At the PBE0-D3(BJ) level, the gas-phase reaction Ta(OtBu)5 → Ta(OtBu)4 + OtBu shows a r(Ta-O), leaving ligand, reactant geometry of 1.925 Å, a cumulative Wiberg-Mayer bond order of the leaving ligand to the remaining fragment of 0.87, a relaxed bond force constant k_relaxed for the bond that dissociates of 315 N/m, a QTAIM charge of the leaving ligand in the reactant of -0.62 e and a vertical bond dissociation energy, electronic energy only of 533 kJ mol⁻¹.

At the PBE0-D3(BJ) level, the gas-phase reaction TaF(OH)4 → TaF(OH)3 + OH shows a r(Ta-O), leaving ligand, reactant geometry of 1.905 Å, a cumulative Wiberg-Mayer bond order of the leaving ligand to the remaining fragment of 0.96, a relaxed bond force constant k_relaxed for the bond that dissociates of 346 N/m, a QTAIM charge of the leaving ligand in the reactant of -0.59 e and a vertical bond dissociation energy, electronic energy only of 530 kJ mol⁻¹.